{"formula": "SiH3SiH2SiH2 adsorbed on Si-terminated IrSi(011) (axes b < a < c) precovered with 2.5 CH2CHCH2 per nm²", "case": "1.57 nm² cell", "xc": "rev-vdW-DF2", "remark": "this method missed its lab check on clean surfaces; the layer rearranges into a higher form than its reference, and a lower one may exist; an adsorbate has partly split; an adsorbed state may be short-lived", "formation energy (against SiH4(g) and H2(g)) [eV]": -1.19, "change in adsorption energy from the clean surface (positive if weaker) [eV]": 1.00}
{"formula": "atomic Si adsorbed on Ru/Si-terminated CsCl-type RuSi(110) precovered with 6.2 P per nm²", "case": "0.97 nm² cell", "xc": "rev-vdW-DF2", "remark": "this method missed its lab check on clean surfaces", "formation energy (against SiH4(g) and H2(g)) [eV]": 0.22, "change in adsorption energy from the clean surface (positive if weaker) [eV]": 0.31}
{"formula": "substitutional Mg on an Ga site near the amorphous Al₂O₃/amorphous InGa₃Zn₂O₈ interface", "case": "0.3 Å into the amorphous InGa3Zn2O8 from interface 1, at a site bonded to 4 O, Fermi level at the VBM of amorphous InGa3Zn2O8, against hcp Mg and α-Ga", "xc": "r2SCAN meta-GGA", "remark": "one site in one model; not checked against measurements", "formation energy (charge 0) [eV]": 0.35, "formation energy (charge -1) [eV]": 0.65}
{"formula": "C on Si's site near the interface of SiO2 on the polar faces of 4H-SiC (model 3)", "case": "4.7 Å into the amorphous SiO2 from interface 1, the Si face, (0001), of 4H-SiC against SiO2, at a site bonded to 4 O, Fermi level at the VBM of 4H-SiC, against graphite and Si", "xc": "r2SCAN meta-GGA", "remark": "one site in one model; not checked against measurements", "formation energy (charge 0) [eV]": 7.89}
{"formula": "substitutional Ga on an Hf site near the amorphous HfO₂/amorphous InGa₃Zn₂O₈ interface", "case": "0.8 Å into the amorphous HfO2 from interface 2, at a site bonded to 6 O, Fermi level at the VBM of amorphous InGa3Zn2O8, against α-Ga and hcp Hf", "xc": "r2SCAN meta-GGA", "remark": "one site in one model; not checked against measurements", "formation energy (charge +1) [eV]": 6.31, "formation energy (charge -1) [eV]": 6.90}
{"formula": "V_O defect in the interface region of a-La₂O₃ on a-HfO₂", "case": "3.2 Å into the amorphous HfO2 from interface 2, at a site bonded to 3 Hf, Fermi level at the VBM of amorphous La2O3, against O2 molecules", "xc": "r2SCAN meta-GGA", "remark": "one site in one model; not checked against measurements", "formation energy (charge +1) [eV]": 3.63, "formation energy (charge 0) [eV]": 6.45, "formation energy (charge -1) [eV]": 9.80, "formation energy (charge -2) [eV]": 13.42}
{"formula": "H* on Rh(111) precovered with 1.9 hfac/nm²", "case": "1.57 nm² cell, hfac: hexafluoroacetylacetonate", "xc": "rev-vdW-DF2", "remark": "this method missed its lab check on clean surfaces", "formation energy (against H2(g)) [eV]": -0.46}
{"formula": "HCOO adsorbed on Ir(211) with a precoverage of 1.8 CH₂CHCH₂ nm⁻²", "case": "1.09 nm² cell", "xc": "optB88-vdW//rev-vdW-DF2", "remark": "the same calculation in rev-vdW-DF2 missed its lab check on clean surfaces", "formation energy (against H2O(g), CH4(g) and H2(g)) [eV]": 0.35, "change in adsorption energy from the clean surface (positive if weaker) [eV]": 0.04}
{"formula": "CH₃N(CH₃)CH₂CH₂NCH₃* on Al-terminated NiAl(100)", "xc": "rev-vdW-DF2", "remark": "this method missed its lab check", "formation energy (against CH4(g), NH3(g) and H2(g)) [eV]": 2.69}
{"formula": "COOH adsorbed on Ru(0001) precovered with 3.1 Me-amd per nm²", "case": "1.59 nm² cell, Me-amd: N,N'-dimethylacetamidinate", "xc": "RPBE//rev-vdW-DF2", "remark": "the same calculation in rev-vdW-DF2 missed its lab check on clean surfaces", "formation energy (against H2O(g), CH4(g) and H2(g)) [eV]": 2.72}
{"formula": "interstitial fluorine in amorphous indium gallium zinc oxide (In:Ga:Zn = 5:1:6)", "case": "at a site where it rests at charge -1 as a fluoride ion, with F bonded to Ga at 2.02 Å, In at 2.33 Å, Zn at 2.45 Å, Fermi level at the conduction band minimum, against ½F2", "xc": "HSE06 (relaxed in HSE06)", "remark": "a learned potential made the glass; not checked against measurements; one site in one model; includes a lasting rearrangement of the glass", "formation energy (charge -1) [eV]": -3.13}
{"formula": "Al(CH3)Cp adsorbed on Al/Ru-terminated RuAl(110)", "xc": "rev-vdW-DF2", "remark": "this method missed its lab check; an adsorbate's ring lies on the surface, and has nearly left its metal; some starts fell apart, so it may be short-lived", "formation energy (against Al(s), CH4(g) and H2(g)) [eV]": 3.67}
{"formula": "indium interstitial close to the amorphous Al₂O₃/amorphous InGaZn₄O₇ interface", "case": "6.4 Å into the amorphous InGaZn4O7 from interface 1, bonded to 5 O at charge +3, Fermi level at the VBM of amorphous InGaZn4O7, against tetragonal In", "xc": "r2SCAN meta-GGA", "remark": "one site in one model; includes a wider rearrangement of the stack; the defect moves or rebonds away from this site; not converged with the cell's size; not checked against measurements", "formation energy (charge +3) [eV]": -3.93}
{"formula": "V_O defect in the interface region of a-Y₂O₃ on a-SiO₂", "case": "4.3 Å into the amorphous Y2O3 from interface 1, at a site bonded to 3 Y, Fermi level at the VBM of amorphous Y2O3, against O2 molecules", "xc": "HSE06 hybrid DFT", "remark": "one site in one model; a lower structure may be missing; not checked against measurements", "formation energy (charge +2) [eV]": -1.67}
{"formula": "interstitial hydrogen in amorphous indium aluminum zinc oxide (In:Al:Zn = 3:1:2)", "case": "mean over sites, Fermi level at the conduction band minimum, against ½H2", "xc": "HSE06 hybrid DFT", "remark": "a learned potential made the glass; not checked against measurements; some of its traps are shallow in r2SCAN, and may ionise in a larger cell", "formation energy (charge -1) [eV]": 0.48}
{"formula": "adsorbed SiH₃SiH₂ on a CoSi(100) surface terminated by cobalt and silicon and already carrying 2.6 acetylacetonate ligands per square nanometer", "case": "1.56 nm² cell, acac: acetylacetonate", "xc": "rev-vdW-DF2", "remark": "this method missed its lab check on clean surfaces", "formation energy (against SiH4(g) and H2(g)) [eV]": -0.74}
{"formula": "interstitial F in amorphous Ga-Zn oxide (Ga:Zn = 2:1)", "case": "at a site where it rests at charge -1 as a fluoride ion, with F bonded to Zn at 1.97 Å, Ga at 2.09 Å, Fermi level at the conduction band minimum, against ½F2", "xc": "DD-PBE0", "remark": "a learned potential made the glass; not checked against measurements; one site in one model; includes a lasting rearrangement of the glass", "formation energy (charge -1) [eV]": -4.11}
{"formula": "CH2CHCHN(CH2)CH2 adsorbed on Si-terminated NiSi2(111) precovered with 7.8 O per nm²", "case": "1.15 nm² cell", "xc": "optB88-vdW//rev-vdW-DF2", "remark": "the same calculation in rev-vdW-DF2 missed its lab check on clean surfaces; the surface itself rearranges; the layer rearranges into a lower form than its reference; an adsorbed state may be short-lived; the search may have missed a lower arrangement of the layer; may include a further rebuilding of the surface", "formation energy (against CH4(g), NH3(g) and H2(g)) [eV]": 5.07, "change in adsorption energy from the clean surface (positive if weaker) [eV]": 0.25}
{"formula": "In on Hf's site near the interface of amorphous HfO2 on amorphous In2O3", "case": "0.4 Å into the amorphous HfO2 from interface 1, at a site bonded to 6 O, Fermi level at the VBM of amorphous In2O3, against tetragonal In and hcp Hf", "xc": "r2SCAN meta-GGA", "remark": "one site in one model; not converged with the cell's size; not checked against measurements", "formation energy (charge -1) [eV]": 7.67}
{"formula": "chlorine incorporated in place of oxygen in an amorphous In-Ga-O network (In-to-Ga ratio of 1 to 2)", "case": "at an O site originally bonded to Ga at 1.88 Å, Ga at 1.94 Å, Ga at 2.03 Å, Ga at 2.07 Å, Fermi level at the conduction band minimum, against ½Cl2 and ½O2", "xc": "r2SCAN meta-GGA", "remark": "a learned potential made the glass; not checked against measurements; one site in one model; includes a lasting rearrangement of the glass", "formation energy (charge +1) [eV]": 2.68}
{"formula": "N on O's site near the interface of SiO2 on Si(001)", "case": "0.5 Å into the amorphous SiO2 from interface 2, at a site bonded to 2 Si, Fermi level at the VBM of Si, against N2 molecules and O2 molecules", "xc": "HISS", "remark": "one site in one model; includes a wider rearrangement of the stack; not checked against measurements", "formation energy (charge +1) [eV]": 5.48}
{"formula": "interstitial oxygen in amorphous indium gallium zinc oxide (In:Ga:Zn = 3:2:1)", "case": "mean over sites, Fermi level at the conduction band minimum, against ½O2", "xc": "r2SCAN meta-GGA", "remark": "a learned potential made the glass; not checked against measurements, and a related check on crystals missed", "formation energy (charge -2) [eV]": -0.68}
{"formula": "interstitial H near the interface of amorphous Al2O3 on SnO(001)", "case": "0.0 Å into the SnO from interface 1, bonded to 1 O at charge +1, bonded to 1 Sn at charge -1, Fermi level at the VBM of SnO, against H2 molecules", "xc": "HISS", "remark": "one site in one model; includes a wider rearrangement of the stack; not checked against measurements", "formation energy (charge +1) [eV]": 0.36}
{"formula": "interstitial H near the interfaces of the HfO₂/SiO₂ stack on Si(001)", "case": "0.5 Å into the amorphous SiO2 from interface 4, the lower (001) face of Si against SiO2, bonded to 1 O at charge +1, bonded to 1 Si at charge -1, Fermi level at the VBM of Si, against H2 molecules", "xc": "HSE06 hybrid DFT", "remark": "one site in one model; its rebonding leaves an atom further out short of a bond; not checked against measurements", "formation energy (charge 0) [eV]": 1.57}